PBEsol predicts that beta-tungsten monoboride (space group Cmcm) (under uniaxial strain of +2.4% in the [010] direction, other dimensions fixed) has a lowest optical phonon at the zone centre (negative if imaginary) of 139.5 cm⁻¹.
LDA gives TiAgCu4 (space group F-43m) (+1.5% shear strain between [001] and [110]) a density of states within about 0.2 eV of the Fermi level of 0.692 states/eV per atom.
r2SCAN predicts that BaMgC2O6 (space group R-3) has a static dielectric constant of 10.4.
PBEsol+DMFT gives NaRhO2 (space group Fd-3m) a largest lasting moment of a d shell in the paramagnet of 0.023 μB and a largest instantaneous moment of a d shell of 0.996 μB.
GW (G0W0@r²SCAN) gives MgHg2ZnTe4 (space group P3m1) (+1.12% shear strain between [11-20] and [0001]) a computed band gap of 0.84 eV.
HSE06 gives Sc7AlN8 (space group P4/mmm) a computed smallest direct gap of 0.959 eV.
MACE-MPA-0 (machine-learned potential) predicts that Mo3Ir (space group Pm-3n) (at 5 GPa) has a volume of 15.0 Å³/atom.
WC predicts that CuGe4SSe4 (space group R3m) (remark: doubtful: it includes the strain energy of another functional's geometry) has a formation energy of -0.23 eV/atom.